Computed values

| crystal | symmetry | case | theory | migration barrier for Zn by vacancies [eV] |
|---|---|---|---|---|
| hexagonal ZnTiO₃ | - | ion: Zn, by: vacancy, directions: 1 | r2SCAN (on a learned potential's structures, which DFT didn't relax again where its forces were small, with any size correction from that potential's own relaxations) | 0.77 |
| BaZnO₂ | Cmcm | ion: Zn, by: vacancy, directions: 1 | r2SCAN (on a learned potential's structures, which DFT didn't relax again where its forces were small, with any size correction from that potential's own relaxations) | 1.45 |